Computed values

[ωB97M-V without VV10//ωB97X-D3(BJ)] gaseous W(NtBu)2(NMe2), name: bis(tert-butylimido)(dimethylamido)tungsten: dipole moment = 1.42 D
[PBE0-D3(BJ)] gaseous Y(vinyl)Cl2: dipole moment = 3.33 D, HOMO energy = -7.84 eV, calculated HOMO-LUMO gap = 5.62 eV, zero-point energy = 110.1 kJ/mol, standard entropy at 298 K = 383 J/(mol K), harmonic wavenumber of the strongest infrared band = 380 cm-1
[ωB97X-D3(BJ)] gaseous Al(iPr-amd)Cl2, iPr-amd: N,N'-diisopropylacetamidinate: dipole moment = 6.50 D
[scalar-relativistic r2SCAN] isolated neutral Sc–Rh atom pair, lowest state found, a positive value means Rh is the positive end of the dipole: dipole moment (0.25 Å apart) = 1.89 D, dipole moment (0.3 Å apart) = 1.98 D, dipole moment (0.35 Å apart) = 0.28 D, dipole moment (0.4 Å apart) = -3.03 D, dipole moment (0.45 Å apart) = -4.57 D, dipole moment (0.5 Å apart) = -4.73 D
[scalar-relativistic r2SCAN] an isolated pair of neutral Br and Ru atoms, lowest electronic state found, positive if the Ru end is positive: dipole moment (2.2 Å apart) = 3.34 D
[ωB97M-V without VV10//ωB97X-D3(BJ)] gaseous Sn(nBu)Cl3, name: butyltrichlorotin: dipole moment = 3.89 D
[scalar-relativistic r2SCAN] an isolated pair of neutral Co and Nb atoms, lowest electronic state found, positive if the Nb end is positive: dipole moment (0.6 Å apart) = 4.06 D, dipole moment (0.7 Å apart) = 2.20 D, dipole moment (0.8 Å apart) = 2.54 D, dipole moment (0.9 Å apart) = 2.55 D, dipole moment (1 Å apart) = 2.50 D, dipole moment (1.1 Å apart) = 2.17 D
[PBE0-D3(BJ)] gaseous RhCp(cod), cod: 1,5-cyclooctadiene: dipole moment = 0.09 D, HOMO energy = -5.48 eV, calculated HOMO-LUMO gap = 5.19 eV, zero-point energy = 702.2 kJ/mol, standard entropy at 298 K = 459 J/(mol K), harmonic wavenumber of the strongest infrared band = 3004 cm-1
[ωB97X-D3(BJ)] gaseous IrH(SiH3)Cp: dipole moment = 4.40 D
[PBE0-D3(BJ)] gaseous Cu(nacnac)(CO), nacnac: N,N'-dimethyl-2,4-pentanediiminato: dipole moment = 0.98 D, HOMO energy = -5.34 eV, calculated HOMO-LUMO gap = 4.16 eV, zero-point energy = 530.8 kJ/mol, standard entropy at 298 K = 486 J/(mol K), harmonic wavenumber of the strongest infrared band = 2155 cm-1
[scalar-relativistic r2SCAN] an isolated pair of neutral Sr and La atoms, lowest electronic state found, positive if the La end is positive: dipole moment (0.8 Å apart) = -0.15 D, dipole moment (0.9 Å apart) = 1.92 D, dipole moment (1 Å apart) = 2.74 D, dipole moment (1.1 Å apart) = 3.22 D, dipole moment (1.2 Å apart) = 2.16 D, dipole moment (1.3 Å apart) = 0.62 D
[scalar-relativistic r2SCAN] isolated neutral O–Rh atom pair, lowest state found, a positive value means Rh is the positive end of the dipole: dipole moment (0.15 Å apart) = -0.98 D, dipole moment (0.2 Å apart) = 0.58 D, dipole moment (0.25 Å apart) = 1.07 D, dipole moment (0.3 Å apart) = 1.16 D, dipole moment (0.35 Å apart) = 0.88 D, dipole moment (0.4 Å apart) = 0.38 D